Calculated properties

compound, space group, system, functional, remark, result
MeSH adsorbed on amorphous HfO2 with 6.7 OH per nm², -, "molecular adsorption, coverage 0.84 nm⁻²", r²SCAN+rVV10, "one small patch, and a learned potential made the glass", net QTAIM charge of the adsorbate 0.03 e; vacuum energy level shift on adsorption -0.11 eV
one S adatom on unsupported puckered single-layer SnS, -, -, r²SCAN+rVV10, not checked against measurements, binding energy of the free neutral atom to the sheet (positive if bound) 2.80 eV
glassy HfSiO4, -, "reaction Hf-O + NH3 → Hf-NH2 + H-O of one molecule with one Hf-O bond, one typical site with d(Hf–O) = 2.07 Å, CN(attacked Hf) = 6 O, CN(leaving O) = 1 Si + 2 Hf, angles at O = 100° and 141° to this bond", r²SCAN on r²SCAN+rVV10 geometries, "barely checked against measurements; a learned potential made the glass; probably about 0.2 eV too low, to judge by coupled cluster on molecules; the search is unsure in glasses with a metal; the attacked bond doesn't fully break", E_TS (vs. free gas + empty glass) 1.66 eV; activation energy relative to the molecule's lowest-energy state next to the bond 1.76 eV
gaseous Si(OMe)2(OiPr)⁻, -, "singlet, anion of: isopropoxodimethoxosilicon", ωB97X-D3(BJ), -, net atomic charge of silicon in the Hirshfeld scheme 0.02 e; Hirshfeld charge summed over the atoms of a single methoxo ligand -0.33 e; Hirshfeld charge of the isopropoxy group -0.36 e
Al substituting for one Si atom at a depth of 0.6 Å in Co/Si-terminated CoSi(100), -, -, BEEF-vdW on rescaled rev-vdW-DF2 geometries, the same calculation in rev-vdW-DF2 missed its lab check on pure metals; the clean slab may be magnetic, "E_sub (Al replacing Si, solid Al and Si as references) 0.06 eV"
planar-constrained hexagonal h-AlN with 20.8% of the cations replaced by B, -, "zero pressure, one Al38B10N48 SQS", HSE06 on r²SCAN+rVV10 geometries, this method missed its lab check, calculated energy band gap (counting any defect levels) 4.51 eV
bare Ru(0001), -, "C atom (bonded to H and 2 C, and to Ru of the surface; C-C 1.44 Å, C-surface Ru 2.59 Å) of intact adsorbed PhSH, coverage 0.99 per nm²", r²SCAN+rVV10, "at best metastable, as a reacted form is lower", internuclear distance of the carbon-hydrogen bond 1.10 Å; vertical offset Δz from the highest non-H atom of the pre-adsorption surface 2.0 Å
a-In–Ga–Zn–O with cation ratio In:Ga:Zn = 1:2:1, -, "O atom (bonded to 4 Zn; to 3 Zn without the defect; 2.99 Å from the defect) at an O vacancy holding one H (charge -1; as H on metal; the missing O was bonded to 1 In, 2 Ga and 1 Zn; nearest metals Zn at 1.8 Å, In at 2.2 Å, Ga at 2.4 Å, Ga at 3.1 Å and Zn at 3.4 Å)", HSE06 on r²SCAN geometries, "such values missed their lab check; a learned potential made the glass; it may ionize in a larger cell; metals trap two of the electrons, and in HSE06 such forms are almost never as stable as charge +1; the sign means little, as η is near 1", ¹⁷O quadrupolar coupling constant C_Q 1.94 MHz
"Si2H6/a-Si3N4 (4.3 NH2 nm⁻², 4.3 NH nm⁻²)", -, "molecular adsorption, coverage 0.86 nm⁻²", r²SCAN+rVV10, "one small patch, and a learned potential made the glass; the surface is metastable, as it has a lower form", vacuum energy level shift on adsorption 0.22 eV
clean Mo(110), -, "O atom (in C6H5CoO; bonded to C, and to 2 Mo of the surface) of the adsorbed product of the step CoCp(CO)2 → Co(C5H5)(CO)* + CO*, surface concentration Γ = 0.89 nm⁻²", r²SCAN ΔSCF on r²SCAN+rVV10 geometries, not checked against measurements; the product may have lower forms, "core-level O 1s binding-energy shift (relative to O bonded to C in gaseous CoCp(CO)2, after adding the adsorbate-free surface's work function) -3.23 eV; initial-state part of the O 1s shift (relative to O bonded to C in gaseous CoCp(CO)2, after adding the adsorbate-free surface's work function) 0.05 eV; final-state (screening) part of the O 1s shift (relative to O bonded to C in gaseous CoCp(CO)2, after adding the adsorbate-free surface's work function) -3.28 eV"
Pd9Si2, Pnma, -, rev-vdW-DF2, -, minimum Pd-Pd distance 2.734 Å; nearest Pd–Si separation 2.350 Å
methyl-terminated OSG (SiCOH) with Me/Si ≈ 0.67 (Si27C18O45H54 cell), -, "reaction Si-O + NH3 → Si-NH2 + H-O of one molecule with one Si-O bond, product state for one representative 1.63 Å bond, attacked Si coordinated to 3 O and 1 C, leaving O coordinated to 2 Si at 148° to that bond", r²SCAN+rVV10, the glass is a bond-switching model, d(Si–O) between the attacked and leaving atoms 3.10 Å; Si···N separation of the attacked centre and the guest molecule's N 1.69 Å; distance d(N–H) between the molecule's N and the H being transferred 3.55 Å; r(leaving O···transferred H) 0.97 Å